First-principles data

Formula	Symmetry	Theory	Result
K(H2S)(SH)	No. 36	r2SCAN+rVV10	electron band mass 0.92 m0
AgInBr4 (silver indium bromide)	No. 112	r2SCAN+rVV10	average Ag Bader charge 0.47 e; average In Bader charge 1.45 e; average Br Bader charge -0.48 e
Y4NiTe2Se	No. 10	HSE06	calculated bandgap 0.00 eV
Rb2CuAuF8	Immm	r2SCAN	calculated E_g^dir 1.65 eV; calculated fundamental gap including spin–orbit effects 1.30 eV
RbCaMnCl5 (rubidium calcium manganese chloride)	No. 15	r2SCAN+U+rVV10 shifted to the HSE06 gap	direct absorption edge (α = 1 μm⁻¹) 5.89 eV; calculated absorption onset energy minus bandgap 0.22 eV; direct absorption edge (α = 10 μm⁻¹) 6.75 eV; direct contribution to the absorption coefficient at 589 nm 0.00 per μm; maximum theoretical PV efficiency for a 0.5-micrometer-thick absorber (direct absorption only) 0.0 %
RbAgNiCl6 (rubidium silver nickel chloride)	No. 149	r2SCAN+U+rVV10	ΔE to next VB (same spin) 0.00 eV
ZnCoAs2O7	No. 14	HSE06	calculated E_g^dir 3.53 eV
K2SrTh2Mo6O24	No. 2	HSE06	calculated bandgap 4.02 eV
SrPt12B6 (strontium platinum boride)	No. 166	r2SCAN	zz component of the Sr electric-field-gradient tensor in its principal axis system -2.04 ×10²¹ V/m²; EFG asymmetry (Sr) 0.00; size of the Sr NMR quadrupolar coupling C_Q 15.0 MHz; highest zero-field quadrupole resonance frequency of the Sr nuclei 2.50 MHz; zz component of the B electric-field-gradient tensor in its principal axis system 1.77 ×10²¹ V/m²; EFG asymmetry (B) 0.00
RbLaP4O12	No. 4	r2SCAN	zz component of the Rb electric-field-gradient tensor in its principal axis system 5.78 ×10²¹ V/m²; EFG asymmetry (Rb) 0.48; size of the Rb NMR quadrupolar coupling C_Q 18.7 MHz; highest zero-field quadrupole resonance frequency of the Rb nuclei 9.69 MHz; zz component of the La electric-field-gradient tensor in its principal axis system -5.37 ×10²¹ V/m²; EFG asymmetry (La) 0.41
ScTiRhIr	F-43m	r2SCAN	interband imaginary permittivity ε″ at 3 eV 15; interband imaginary permittivity ε″ at 5 eV 14
intermetallic NiAg2Zn5	No. 139	r2SCAN	real relative permittivity (n² − k²) at 633 nm -5.9; imaginary part of the dielectric constant at a wavelength of 633 nm 16